r2SCAN predicts that oxygen-vacancy–hydrogen complex near the amorphous SiO2/amorphous InGaZnO4 interface (model no. 2) (depth in a-SiO2 = 0.5 Å, relative to interface 2) (remark: one site in one model; the passivant doesn't stay bonded at the defect; its depth differs with its charge; this method missed its lab check) has a O-H bond length (charge state +3) of 0.965 Å, a harmonic O-H stretch wavenumber (charge state +3) of 3756 cm-1, an anharmonic O-H stretch wavenumber (charge state +3) of 3582 cm-1, a harmonic O-D stretch wavenumber (charge state +3) of 2734 cm-1 and an anharmonic O-D stretch wavenumber (charge state +3) of 2641 cm-1.
rev-vdW-DF2 gives CH2CN on the Co/Si-terminated (110) surface of CoSi2 a shortest bond from adsorbate C to surface Si of 1.97 Å, a shortest bond from adsorbate N to surface Si of 1.85 Å, a C-H bond length within the adsorbate of 1.10 Å, a C-C bond length within the adsorbate of 1.47 Å and a C-N bond length within the adsorbate of 1.33 Å.
B2GP-PLYP-D3(BJ)//ωB97X-D3(BJ) predicts that gaseous Co(NMe2)2 (name: bis(dimethylamido)cobalt) (remark: not checked against measurements; spin-contaminated; not a one-electron transition, so may not be a spectrum's first strong band) has a vertical electron affinity of 0.87 eV and an anion vertical detachment energy of 1.05 eV.
RPBE//r2SCAN+rVV10 predicts that the reaction Al(acac)2* + F* + Hacac(g) → Al(acac)3* + HF(g) at the added Al atom (originally bonded to 5 F) on α-AlF3(01-12) + 1 AlF3 (1.92 nm² supercell) (remark: not checked against measurements; a state may be metastable; crowded by its periodic images) has a reaction energy of the ligand's uptake of 1.72 eV.
ωB97M-V//ωB97X-D3(BJ) predicts that the gas-phase dissociation W(iPr)F5 → W(iPr)F4 + F (remark: not checked against measurements) has a bond dissociation energy at 0 K of 4.21 eV.
r2SCAN+rVV10 gives the ligand transfer O* + Hhfac → O-H* + hfac*, which hands hfac to a top Zr atom (originally bonded to 6 O) on bare monoclinic ZrO2(-111) (1.33 nm² cell) a zero-point correction to the reaction energy (from the separated reactants to the product) of 0.00 eV.
RPBE predicts that a single Al_ad on clean NiSi(010) (standard Pnma setting, b shorter than a and c) (remark: the same calculation in r2SCAN+rVV10 missed its lab check on barriers; the thin slab distorts; the surface is metastable, as it has a lower form) has a hopping diffusion barrier in the easiest direction of 0.823 eV.
r2SCAN predicts that an O atom (of a hydroxyl; neighbours Zn at 2.04 Å (which has 4 O), Zn at 2.05 Å (4 O), In at 2.24 Å (6 O); H at 0.970 Å; 0.97 Å from the defect) at interstitial H (charge +1; as a hydroxyl; nearest metals Zn at 2.5 Å, Zn at 2.5 Å, In at 2.8 Å, In at 2.9 Å and In at 3.1 Å) in In-Zn-O in the amorphous phase (In:Zn at. ratio 1:1) (remark: such values missed their lab check; a learned potential made the glass) has a quadrupole coupling C_Q of ¹⁷O of -6.91 MHz and a field-gradient asymmetry η of 0.29.
RPBE + Boltzmann transport gives Li2MgIn (Fm-3m, no. 225) (remark: the same calculation in r2SCAN missed its lab check) an electron mean free path at 295 K, as ρλ over the phonon-limited resistivity of 11.4 nm and a current-weighted electron mean free path at 295 K of 12.0 nm.
r2SCAN on HSE06 geometries predicts that the point defect B_i in monoclinic HfO2 (charge +2, spin 1/2, about C1 symmetry, nucleus: O with 1 B at 1.48 Å and 3 Hf at 2.20 to 2.26 Å, 1.48 Å from the atom with the most spin) (remark: this charge is never the stable one) has a quadrupole coupling eQVzz/h of ¹⁷O of -3.10 MHz and a net spin on the atom (in its Voronoi cell) of 0.037 electrons.
RPBE on rescaled rev-vdW-DF2 geometries gives Si-terminated MnP-type RhSi(011) with Ti substituted for one Rh atom 0.8 Å below the surface (axes chosen so that b < a < c) (remark: the same calculation in rev-vdW-DF2 missed its lab check on pure metals) a substitution energy (Ti taken from solid Ti, Rh returned to solid Rh) of 1.19 eV and a segregation energy (from the like site 3.3 Å deep, negative if this site is favored) of 0.33 eV.
r2SCAN molecular dynamics predicts that one impact of a neutral 50 eV Ar atom on clean Si(100) (p(2×2), buckled dimers) (normal incidence, impact parameters 1.79 Å to top-layer Si and 0.84 Å to Si at depth 1.4 Å, slab at 0 K, depth measured from the topmost host atom, positive inward) (remark: one trajectory, not a mean) has a gain in potential energy (at 0.8 fs) of 0.01 eV, a gain in potential energy (at 5 fs) of 0.12 eV, a gain in potential energy (at 9.2 fs) of 0.60 eV, a gain in potential energy (at 13.4 fs) of 2.00 eV, a gain in potential energy (at 17.8 fs) of 4.98 eV and a gain in potential energy (at 22.3 fs) of 9.58 eV.
HSE06//r2SCAN+rVV10 predicts that the reaction OH(surface) + HBr(g) → Br(surface) + H2O(g) on bixbyite In2O3(111) with 3.4 bridging OH nm⁻², after Br substitution of 0.6 OH nm⁻² (1.78 nm² supercell) (remark: not checked against measurements) has a mean reaction energy (from zero up to this coverage) of -1.26 eV.
DD-RSH-CAM gives the point defect C_Se in GeAsSe (Pnna, no. 52) (remark: this charge state isn't settled) a distance from the C atom to its nearest neighbour, Ge (charge +1) of 1.93 Å, a displacement of the C atom from the lattice site (charge +1) of 1.41 Å, a distance from the C atom to its nearest neighbour, Ge (charge 0) of 1.94 Å, a displacement of the C atom from the lattice site (charge 0) of 1.26 Å, a distance from the C atom to its nearest neighbour, As (charge -1) of 1.95 Å and a displacement of the C atom from the lattice site (charge -1) of 1.21 Å.
LAK with a full core hole on r2SCAN geometries predicts that an O atom (neighbours Zn at 2.07 Å (which has 4 O), In at 2.13 Å (5 O), In at 2.17 Å (6 O), In at 2.18 Å (6 O)) in amorphous In-Ga-Zn-O (In:Ga:Zn = 5:1:3) (defect-free, melt-quenched sample 4, broadened by 1 eV, energy scale aligned to the experimental peak of ZnO) (remark: not checked against measurements; a learned potential made the glass) has a peak cross-section of the O K-edge absorption (1st of 2 peaks) of 0.92 Mb and a peak cross-section of the O K-edge absorption (2nd of 2 peaks) of 0.68 Mb.
HSE06 (relaxed in HSE06) predicts that F on O's site in amorphous In-Ga-Zn oxide (In:Ga:Zn = 2:1:2) (at an O site originally bonded to Ga at 1.90 Å, In at 2.04 Å, In at 2.11 Å, Fermi level at the conduction band minimum, against ½F2 and ½O2) (remark: a learned potential made the glass; not checked against measurements; one site in one model) has a formation energy (charge +1) of -1.21 eV and a formation energy (charge -1) of 0.25 eV.
r2SCAN predicts that an H atom (of a hydroxyl; nearest O at 0.979 and 2.02 Å; its O has Ga at 1.92 Å (which has 5 O), Zn at 2.09 Å (4 O), Zn at 2.13 Å (4 O)) at interstitial H (charge +1; as a hydroxyl; nearest metals Zn at 2.4 Å, Zn at 2.4 Å, Zn at 2.4 Å, Ga at 2.4 Å and In at 2.7 Å) in amorphous InGaZnO4 of low density (5.53 g/cm³) (remark: such values missed their lab check, which had only other elements; a learned potential made the glass) has a quadrupole coupling C_Q of ²H of 0.253 MHz and a field-gradient asymmetry η of 0.05.
r2SCAN on r2SCAN+rVV10 geometries gives one NH3 molecule in hydrogenated amorphous carbon (a-C:H) with 36% H (modelled as C96H54) (at one cell's bottleneck, in a ring of 17 C atoms, centred 1.54 Å from the nearest atom of the undisturbed glass, closest contact H to H 1.67 Å) (remark: not checked against measurements; the glass is a bond-switching model; for the intact gas, which may also react with the glass) a barrier to permeation (highest point of the easiest path through the glass, relative to the free gas) of 2.08 eV and a barrier to diffusion (highest point of the easiest path through the glass, relative to the lowest site) of 2.19 eV.
r2SCAN ΔSCF on r2SCAN+rVV10 geometries predicts that a surface O atom (bonded to H and Si; accepting an H bond from O, donating an H bond to O; level with the surface's top heavy atom; one of 5 alike) of α-quartz SiO2(10-10) with 7.6 vicinal silanols per nm² (remark: its lab check passed, but had no case like this) has a core-level O 1s binding energy (from the vacuum level, calibrated to one measured line) of 538.27 eV, a core-level O 1s binding-energy shift (relative to the substrate's own line) of 0.15 eV, an initial-state part of the O 1s shift (relative to the substrate's own line) of -0.28 eV and a final-state (screening) part of the O 1s shift (relative to the substrate's own line) of 0.43 eV.
HSE06 gives the (O_i + Si_N) complex in β-Si3N4 (P63/m, no. 176) (charge 0, spin 1/2, on the N site with 3 Si at a mean 1.74 Å, about C1 symmetry, nucleus: N with 3 Si at 1.72 to 1.75 Å, 3.33 Å from the atom with the most spin) (remark: this charge is never the stable one) a net p spin on the atom (in its PAW sphere) of 0.013 electrons.
r2SCAN+rVV10 predicts that tetragonal (P42/nmc) Hf0.5Zr0.5O2 with Y on 6.25% of the cation sites and compensating vacancies on 1.56% of the O sites (clamped to the polar phase's (111) plane at +2% biaxial strain, in its own lowest orientation, one quasi-random Hf15Zr15Y2O63 cell) (remark: the tetragonal cell is distorted, and is tetragonal only on average) has a density of 7.956 g/cm³ and an effective polar phonon frequency of 229 cm-1.
r2SCAN ΔSCF on r2SCAN+rVV10 geometries predicts that an O atom (bonded to C, and to Al of the surface; one of 2 alike) of intact adsorbed CO2 on bare, unpassivated (10-10) AlN (areal coverage of 1.08 per square nanometer) (remark: not checked against measurements) has a core-level O 1s binding-energy shift (relative to O bonded to C in gaseous CO2) of -4.32 eV, an initial-state part of the O 1s shift (relative to O bonded to C in gaseous CO2) of -1.63 eV and a final-state (screening) part of the O 1s shift (relative to O bonded to C in gaseous CO2) of -2.69 eV.
PBEsol gives the point defect B_i in zincblende InP (F-43m, no. 216) (defect charge of +1) an on-site force constant of B (softest direction) of 1.9 eV/Å², an on-site force constant of B (intermediate direction) of 1.9 eV/Å² and an on-site force constant of B (stiffest direction) of 34.5 eV/Å².
HSE06 gives the point defect H_i in hexagonal BN (at the measured lattice, charge 0, spin 1/2, about C3v symmetry, nucleus: N with 3 B at 1.45 Å, 2.0 Å from the atom with the most spin) (remark: this charge is never the stable one) a principal ¹⁴N hyperfine value (smallest in size) of 9.26 MHz, a principal ¹⁴N hyperfine value (middle in size) of 9.26 MHz, a principal ¹⁴N hyperfine value (largest in size) of 23.4 MHz and a core-polarization part of the isotropic ¹⁴N hyperfine coupling of -4.30 MHz.